Calculations on Ti5O2 in C2/m with r²SCAN yield a total magnetic moment per atom of 0.0 μB per atom.
Calculations on SmAsTe in Pnma with r2SCAN+rVV10 (remark: 4f levels left out) yield a theoretical energy gap of 0.3 eV.
Calculations on the (1 1̄ 0) facet of Ge₇Si₂₅ in P1 with r²SCAN yield a specific surface energy of 1.4 J m-2.
Calculations on the (3 2 1) facet of Ba₅Y₈Mn₄O₂₁ in I4/m with r2SCAN+U yield a specific surface energy of 1.2 J m-2.
Calculations on NdIr₂B₂ in Fddd with r²SCAN yield a TDDFT absorption depth at 30.4 nm of 16.7 nm, a TDDFT absorption depth at 58.4 nm of 7.7 nm, a R(30.4 nm) from TDDFT of 1.87 % and a R(58.4 nm) from TDDFT of 10.7 %.
With AMSET without the carriers' screening of phonons (r2SCAN's bands fitted to HSE06's, with spin-orbit coupling), we obtain for Ca₄As₂S in I4̄2d an AMSET-calculated hole mobility μ_h at 300 K of 37 cm²/Vs, a maximum p-type power factor at 300 K from AMSET of 2.7 μW/(cm K²), a S (AMSET, p = 10¹⁹ cm⁻³, T = 300 K) of 205 μV K⁻¹, a ZT_max (p-type, T = 300 K, κ_ph assumed) of 0.07, a hole drift mobility along the second-best axis at T = 300 K from AMSET of 44 cm²/Vs and a polar optical phonon scattering rate of holes in the pure crystal at 300 K of 84.4 per ps.
Calculations on CaSnI₄ in C2/m with Meep, on r2SCAN with the gap of HSE06 yield a WGP extinction ratio at 248 nm of 35.1 dB and a 248 nm transmittance as a wire-grid polarizer of 44 %.
With r²SCAN, we obtain for SrRh₁₂B₆ in R3̄m a r2SCAN square-wire resistivity ρ (w = 8 nm, T = 300 K, any SOC correction included) of 58.3 micro-ohm cm, an electron mean free time in the Drude model at 300 K of 8.97 fs, a phonon contribution to the resistivity at 77 K from Ziman's formula with the r2SCAN functional and any spin-orbit coupling (SOC) correction of 7.03 micro-ohm cm, a r2SCAN plasma frequency of 3.20 eV, a phonon-limited TCR at 300 K (r2SCAN, including any SOC correction) of 0.382 % per K and a r2SCAN electrical resistivity anisotropy ratio (max/min, including any SOC correction) of 1.36.
Calculations on Hf6PtC4 in C2/m with r2SCAN+rVV10 yield a modulus of rigidity (G) of 113 GPa and an elastic modulus of 283 GPa.
With HSE06, we obtain for SrMnS2 in Pnma a theoretical energy gap of 3.3 eV.
Calculations on Sb2AsSe2 in C2/m with r2SCAN+rVV10 yield a modulus of rigidity (G) of 19 GPa and an elastic modulus of 49 GPa.
Calculations on ScFe₄Si₂ in Pnnm with r2SCAN, with independent particles yield an optical constant k of the film at 365 nm of 2.42 and a film n at 365 nm of 2.27.
With r²SCAN, we obtain for Sr₂Zn₃In in Cm a formation energy per atom of -0.3 eV atom⁻¹.
Calculations on SrC4O4 in I4/mcm with r²SCAN yield a density of 2.97 g/cm3, an energy relative to competing phases of 332 meV/atom and a cohesive energy of 6.11 eV atom⁻¹.
Calculations on Cd₂SiS₄ in I4̄2m with HSE06 yield a theoretical energy gap of 3.3 eV.
Calculations on the (0001) facet of cobalt ditelluride in P3̄m1 (without spin polarization) with r2SCAN+rVV10 yield a WF of 5.1 eV.